Computed values

HSE06 predicts that PdBa$_2$Se$_3$ (space group Immm) has a ΔE$_f$ of -1.62 eV atom⁻¹.